First-principles data

r2SCAN with HSE06 band edges predicts that MoIr3/ZnO(000-1) (remark: this method failed its lab check) has an electron barrier of -0.48 eV and a hole barrier of 2.98 eV.